Within r2SCAN, a complex of interstitial N and Se on a lattice site in Si (charge +1) (remark: such values missed their lab check; one k-point can split like atoms by about 0.3 eV; the frozen core may make Si's shifts 10 to 20% too large) is found to have an initial-state chemical shift of the silicon 2p binding energy for one atom 1.1 Å from the centre of the defect, referenced to the perfect lattice of 0.52 eV, an initial-state chemical shift of the silicon 2p binding energy for one atom 1.8 Å from the centre of the defect, referenced to the perfect lattice of 0.10 eV, an initial-state Si 2p core-level binding-energy shift relative to the perfect crystal, averaged over 2 atoms 2.9 Å from the defect center of 0.17 eV, an initial-state Si 2p core-level binding-energy shift relative to the perfect crystal, averaged over 2 atoms 3.4 Å from the defect center of 0.07 eV, an initial-state Si 2p core-level binding-energy shift relative to the perfect crystal, averaged over 2 atoms 3.5 Å from the defect center of 1.11 eV and an initial-state chemical shift of the silicon 2p binding energy for one atom 4.0 Å from the centre of the defect, referenced to the perfect lattice of 0.23 eV.
Within r2SCAN, a complex of interstitial O and an Al substitutional on Si in β-N₄Si₃ in P6₃/m (charge -1) (remark: such values missed their lab check) is found to have an initial-state chemical shift of the silicon 2p binding energy for one atom 3.0 Å from the centre of the defect, referenced to the perfect lattice of -0.79 eV, an initial-state Si 2p core-level binding-energy shift relative to the perfect crystal, averaged over 2 atoms 3.1 Å from the defect center of -0.77 eV, an initial-state N 1s core-level binding-energy shift relative to the perfect crystal, averaged over 2 atoms 3.4 Å from the defect center of -0.45 eV and an initial-state chemical shift of the silicon 2p binding energy for one atom 3.7 Å from the centre of the defect, referenced to the perfect lattice of -0.28 eV.